compound; functional; base-10 logarithm of the hole concentration per cm³; log10 of the compensating charge density in e/cm³; dopant chemical potential relative to saturation [eV]
4H-SiC, doped with 10^19.5 cm⁻³ Al, grown at 1600 °C with anion share 0.7; VASP (PBEsol); 18.75; 14.44; -0.421